Compound, Symmetry, Functional, Width of hyperbolic range [eV], Mean interband ε2 from 800 to 2500 nm
AlAu3Ca2Ga4, "P-4m2, no. 115", r2SCAN meta-GGA, 0.00, 30
PtRh4Y5, "P4/mmm, no. 123", r2SCAN meta-GGA, 0.00, 32
CN3S4Y8, "R-3m, no. 166", r2SCAN meta-GGA, 0.00, 2.0
Ca3Ga3PtSn2, "P-62m, no. 189", r2SCAN meta-GGA, 0.00, 26
HfMo6Ta, "Amm2, no. 38", r2SCAN meta-GGA, 0.00, 43
AgCa2Ga3Pt4, "P-4m2, no. 115", r2SCAN meta-GGA, 0.00, 44
Al3Mg, "P6_3/mmc, no. 194", r2SCAN meta-GGA, 0.00, 97
Al4CaGa2, "P4_2/mnm, no. 136", r2SCAN meta-GGA, 0.00, 60